[PBE0-D3(BJ)//ωB97X-D3(BJ)] appearance of H⁺ from gaseous ZrH₂F under electron impact (co-products: ZrHF + 2 e⁻) (remark: not checked against measurements): thermodynamic threshold energy at 0 K = 16.65 eV
[r2SCAN-D4//ωB97X-D3(BJ)] electron-induced dipolar dissociation of gaseous RuH₂(CO) into H⁻ and RuH(CO)⁺ (remark: not checked against measurements): thermodynamic threshold energy at 0 K = 10.41 eV
[ωB97M-V//ωB97X-D3(BJ)] the gas-phase dissociative electron attachment e⁻ + BCl(OiPr) → BCl⁻ + OiPr (remark: not checked against measurements): thermodynamic threshold energy at 0 K = 4.23 eV
[ωB97M-V//ωB97X-D3(BJ)] gas-phase dissociative electron attachment e⁻ + ZrCp2Me → ZrCpMe + Cp⁻ (remark: not checked against measurements): thermodynamic threshold energy at 0 K = 2.99 eV
[r2SCAN-D4//ωB97X-D3(BJ)] VCl₂(SH) + Cl⁻ channel of DEA to gaseous VCl₃(SH) (remark: not checked against measurements): thermodynamic threshold energy at 0 K = 0.01 eV
[r2SCAN-D4//ωB97X-D3(BJ)] gas-phase dissociative ionization e⁻ + AlCl2(OMe) → AlCl(OMe) + Cl⁺ + 2 e⁻ (remark: not checked against measurements): thermodynamic threshold energy at 0 K = 17.97 eV
[ωB97M-V//ωB97X-D3(BJ)] gas-phase dissociative ionization e⁻ + W(CO)4(NCMe) → W(CO)4 + MeCN⁺ + 2 e⁻, NCMe: acetonitrile (remark: not checked against measurements): thermodynamic threshold energy at 0 K = 13.41 eV
[ωB97M-V//ωB97X-D3(BJ)] the gas-phase dissociative electron attachment e⁻ + SiEtCl → SiEt + Cl⁻ (remark: not checked against measurements): thermodynamic threshold energy at 0 K = 1.06 eV
[CCSD(T)//ωB97X-D3(BJ)] gas-phase dissociative ionization e⁻ + GaMe(NH3) → GaMe + NH3⁺ + 2 e⁻ (remark: not checked against measurements): thermodynamic threshold energy at 0 K = 10.43 eV
[r2SCAN-D4//ωB97X-D3(BJ)] gas-phase dissociative electron attachment e⁻ + TeHEt → TeH⁻ + C2H5 (remark: not checked against measurements): thermodynamic threshold energy at 0 K = -0.06 eV
[r2SCAN-D4//ωB97X-D3(BJ)] electron-impact cracking of HfCl₄(NH₃) gas to HfCl₃(NH₃)⁺ + Cl + 2e⁻ (remark: not checked against measurements): thermodynamic threshold energy at 0 K = 11.02 eV
[PBE0-D3(BJ)//ωB97X-D3(BJ)] dissociative (e,2e) ionization of gas-phase Ir(NH₂) to NH₂⁺ and neutral Ir (remark: not checked against measurements): thermodynamic threshold energy at 0 K = 14.13 eV